| formula | space group | method | result |
|---|---|---|---|
| trigonal Pd3Pt4Au2 | P3m1 | DFT (r2SCAN) | d_NN(Pt–Au) 2.73 angstrom; shortest Au–Au bond length 2.76 angstrom; shortest Pd–Pd bond length 2.76 angstrom; shortest Pt–Pt bond length 2.76 angstrom |
| tetragonal Ba2La2Bi2P | I4/mmm | r2SCAN+rVV10 | d_NN(La–P) 2.77 angstrom; d_NN(Ba–P) 3.16 angstrom; d_NN(Ba–Bi) 3.58 angstrom |
| tetragonal HfPt4Zn2In | P4/mmm | DFT (r2SCAN) | d_NN(Pt–In) 2.76 angstrom; d_NN(Pt–Zn) 2.76 angstrom; d_NN(Hf–Pt) 2.78 angstrom |
| monoclinic CuNiFe4O8 | C2/m | r2SCAN+U | d_NN(Fe–O) 1.87 angstrom; d_NN(Cu–O) 1.98 angstrom; d_NN(Ni–O) 2.05 angstrom |
| orthorhombic Pb2BiVO6 | Pnma | DFT (r2SCAN) | d_NN(V–O) 1.70 angstrom; d_NN(Bi–O) 2.22 angstrom; d_NN(Pb–O) 2.29 angstrom |
| Li6CaAmO6 | P-31c | DFT (r2SCAN) | d_NN(Li–O) 1.95 angstrom; d_NN(Am–O) 2.25 angstrom; d_NN(Ca–O) 2.37 angstrom |
| orthorhombic WIr2Al8 | Immm | DFT (r2SCAN) | d_NN(Ir–Al) 2.59 angstrom; d_NN(W–Al) 2.62 angstrom |
| trigonal Rb2Zr(PO4)2 | P-3 | DFT (r2SCAN) | d_NN(P–O) 1.51 angstrom; d_NN(Zr–O) 2.08 angstrom; d_NN(Rb–O) 2.79 angstrom |
| monoclinic Cs3SbS4·H2O | P21/c | r2SCAN+rVV10 | d_NN(O–H) 0.99 angstrom; d_NN(H–S) 2.18 angstrom; d_NN(Sb–S) 2.33 angstrom; d_NN(Cs–O) 3.21 angstrom |
| trigonal RbMgScCl6 | P-31c | r2SCAN+rVV10 | d_NN(Sc–Cl) 2.49 angstrom; d_NN(Mg–Cl) 2.50 angstrom; d_NN(Rb–Cl) 3.24 angstrom |
| cubic Sr3Ir4Ge4 | I-43m | DFT (r2SCAN) | d_NN(Ir–Ge) 2.40 angstrom; d_NN(Sr–Ge) 3.16 angstrom |
| rhombohedral K4CeAc3S8 | R-3m | r2SCAN+rVV10 | d_NN(Ce–S) 2.91 angstrom; d_NN(Ac–S) 2.99 angstrom; d_NN(K–S) 3.24 angstrom |
| rhombohedral GaHf4S8 | R-3m | DFT (r2SCAN) | d_NN(Hf–S) 2.54 angstrom; d_NN(Ga–S) 2.91 angstrom |
| orthorhombic MgBi3 | Imm2 | r2SCAN+rVV10 | d_NN(Mg–Bi) 3.10 angstrom |
| monoclinic Cs2CaPaSe4 | P2/m | r2SCAN+rVV10 | d_NN(Pa–Se) 2.84 angstrom; d_NN(Ca–Se) 2.98 angstrom; d_NN(Cs–Se) 3.54 angstrom |
| monoclinic TlIn5Br6 | C2/m | r2SCAN+rVV10 | d_NN(In–Br) 3.27 angstrom; d_NN(Tl–Br) 3.29 angstrom |